DFT results

Formula; Symmetry; System; Functional; Remark; Result; measured
YScGa4; Imm2; -; r2SCAN; -; V/N 19 Å³/atom; -
Nb7V8AsO32; P1; -; r2SCAN+U; -; V/N 11 Å³/atom; -
Be4PTe2I; I-42m; -; HSE06; -; "theoretical min. direct gap 2.48 eV; theoretical energy gap including spin-orbit interaction 2.08 eV"; -
Ba2La4O3N3; P-3m1; -; r2SCAN+rVV10; -; V/N 19 Å³/atom; -
Pb2InTe2Br; P2_1/m; -; r2SCAN+rVV10; -; "mass per unit volume 7.21 g/cc; signed distance to the hull of all other phases (positive above) 48 meV atom⁻¹; cohesive energy 3.09 eV atom⁻¹"; -
Na2ZnGeO4; I-4; element: Na; r2SCAN; -; "sodium binding energy (weakest-bound atom) 4.65 eV; potential vs. Na metal for removing the least tightly bound Na atom 4.65 V; effective volume of the most weakly bound Na atom 4.6 Å3; change in total magnetization of the cell upon extraction of one sodium atom 1 μB"; -
Na2Ni3Ge5; Ibam; -; r2SCAN+rVV10; -; K0 89 GPa; -
Ca5Pd2Ge; I4/mcm; -; r2SCAN; -; enthalpy of formation -0.6 eV atom⁻¹; -
CuGaSi2As4; I-42m; (103) surface; r2SCAN; -; surface energy σ 0.8 J m⁻²; -
Cu2MnTi3Se8(0001) surface; R-3m; -; r2SCAN; -; Ead (intact NH3, r2SCAN) -1.25 eV; -
Mn2CoBe3; P6_3/mmc; -; r2SCAN; -; "mass per unit volume 5.50 g/cc; signed distance to the hull of all other phases (positive above) 50 meV atom⁻¹; cohesive energy 3.98 eV atom⁻¹; DOS at EF 0.28 per eV per atom"; -
MgZnGa2Al2Te2Se6; P-3m1; -; r2SCAN+rVV10; -; net magnetic moment μ 0.0 μ_B/atom; -
CrB-type NiB; -; -; revTPSS; -; "mass per unit volume 7.38 g/cc; DOS at EF 0.27 per eV per atom"; density = 7.13 g/cm³ (CrB type)
Mg3B2N4(110) surface; I2_13; -; r2SCAN; -; surface energy σ 1.2 J m⁻²; -
Nb3F7; Cmce; -; r2SCAN+rVV10; -; "mass per unit volume 4.79 g/cc; signed distance to the hull of all other phases (positive above) 25 meV atom⁻¹; cohesive energy 5.61 eV atom⁻¹"; -
BaSr5V2O8(AsO4)2; P-1; -; r2SCAN; without LO-TO splitting; highest phonon wavenumber at q = 0 (without LO–TO splitting) 895 1/cm; -